Sr₃SnS₄ (I4̄3m) was studied in HSE06, where its calculated band gap equals 2.75 eV.
Within r²SCAN, orthorhombic Bi₂SiO₅ (Cmc2₁) is found to have a calculated band gap of 3.29 eV.